First-principles data

SnSi4Ge5 in Imm2, -2% biaxial strain in the (001) plane by r2SCAN => total energy per atom referenced to zero strain 9.068 meV/atom, half-trace of the in-plane stress tensor (compression negative) -3.182 GPa
NbW₇ in P4̄m2, +1.6% strain along [100], no Poisson relaxation by LAK => total energy per atom referenced to zero strain 6.738 meV/atom, uniaxial stress (tension positive) 8.225 GPa
Mg4ZnO5 in I4/m, +2% biaxial strain in the (001) plane by PET-OMAD-S (machine-learned potential) => total energy per atom referenced to zero strain 6.684 meV/atom, half-trace of the in-plane stress tensor (compression negative) 5.351 GPa
ordered PbZr₀.₅Ti₀.₅O₃ in Pmm2, strained +1.12% in shear between [100] and [001] by LDA => total energy per atom referenced to zero strain -0.576 meV/atom, shear stress -0.385 GPa
ordered AlSe₀.₅S₀.₅ in Pmn2₁, uniaxial strain ∥ [001]: -1% by PBE => total energy per atom referenced to zero strain 0.313 meV/atom, uniaxial stress (tension positive) -0.381 GPa
lithium bromide, 2D sheet, ε_biax = +0.8% in plane by PBEsol => total energy per atom referenced to zero strain 0.445 meV/atom, average in-plane stress (tensile positive) 0.240 N/m
ordered W₀.₅Mo₀.₅Al₅ in P312, +2% biaxial (0001) strain at constant perpendicular cell length by EAM (force field) => total energy per atom referenced to zero strain 5.913 meV/atom, half-trace of the in-plane stress tensor (compression negative) 2.488 GPa
2H-CuInO2 in P63/mmc, -3.6% biaxial strain in the (0001) plane, other dimensions held by r2SCAN+rVV10 => total energy per atom referenced to zero strain 32.92 meV/atom, half-trace of the in-plane stress tensor (compression negative) -11.67 GPa
SnSb2Te4, sheet, +0.75% biaxial strain in its plane by r2SCAN => total energy per atom referenced to zero strain 0.828 meV/atom, average in-plane stress (tensile positive) 0.777 N/m
α-quartz germanium(IV) oxide in P3₂21, uniaxial strain ∥ [11̄00]: +0.75% by rigid-ion Morse (force field) => total energy per atom referenced to zero strain 0.119 meV/atom, uniaxial stress (tension positive) 0.316 GPa
Mg2AsO5 in Pnnm, -3% uniaxial strain along [010], other dimensions held by PBEsol => total energy per atom referenced to zero strain 4.413 meV/atom, uniaxial stress (tension positive) -3.170 GPa
ScAl7N8 in Cm, +3% shear strain between [100] and [001] by PBEsol => total energy per atom referenced to zero strain 3.152 meV/atom, shear stress 3.098 GPa
Sn2SiGe3 in P3m1, +1.5% biaxial strain in the (0001) plane by PET-OMAD-S (machine-learned potential) => total energy per atom referenced to zero strain 4.232 meV/atom, half-trace of the in-plane stress tensor (compression negative) 1.691 GPa
brookite titanium(IV) oxide, (001) biaxial strain, ε = -1.2% by LDA => total energy per atom referenced to zero strain 2.946 meV/atom, half-trace of the in-plane stress tensor (compression negative) -3.791 GPa
delta-MoN in P63mc, -4.5% uniaxial strain along [0001] by PET-OMAD-S (machine-learned potential) => total energy per atom referenced to zero strain 32.37 meV/atom, uniaxial stress (tension positive) -23.44 GPa
MnNi in P4/mmm, uniaxial strain ∥ [001]: +0.75% by MEAM (force field) => total energy per atom referenced to zero strain 0.230 meV/atom, uniaxial stress (tension positive) 0.848 GPa
Ge₂PBr, 2D sheet, uniaxial strain εxx = +1.2%, x ∥ shortest lattice vector by PET-OMat-S (machine-learned potential) => total energy per atom referenced to zero strain 0.729 meV/atom, in-plane uniaxial stress (+ tensile, − compressive) 0.874 N/m
Sn₂TiS₆, 2D sheet, ε_biax = +0.75% in plane by LDA => total energy per atom referenced to zero strain 1.045 meV/atom, average in-plane stress (tensile positive) 0.666 N/m
plumbous oxide, 2D sheet, ε_biax = +1% in plane by PET-OMat-S (machine-learned potential) => total energy per atom referenced to zero strain 0.895 meV/atom, average in-plane stress (tensile positive) 0.397 N/m
Cd3Mg4O7 in Imm2, +1% uniaxial strain along [010] by PET-OMat-S (machine-learned potential) => total energy per atom referenced to zero strain 0.399 meV/atom, uniaxial stress (tension positive) 0.920 GPa
Cd₂MgCaCl₈ in P2/m, strained +3.38% in shear between [010] and [100] by MACE-MPA-0+D3(BJ) (machine-learned potential) => total energy per atom referenced to zero strain 1.471 meV/atom, shear stress 0.574 GPa
ordered Cd₀.₂₅Zn₀.₇₅S in P3m1, uniaxial strain ∥ [0001]: +1.6% by MACE-MPA-0 (machine-learned potential) => total energy per atom referenced to zero strain 1.784 meV/atom, uniaxial stress (tension positive) 1.661 GPa
Ta3Mo2VC6 in Pm, -3% biaxial strain in the (100) plane by SevenNet-0 (machine-learned potential) => total energy per atom referenced to zero strain 18.16 meV/atom, half-trace of the in-plane stress tensor (compression negative) -9.420 GPa
ordered Sn₀.₄Ge₀.₃Si₀.₃ in R3m, strained +5.4% in shear between [112̄0] and [0001] by SevenNet-0 (machine-learned potential) => total energy per atom referenced to zero strain 2.256 meV/atom, shear stress 0.542 GPa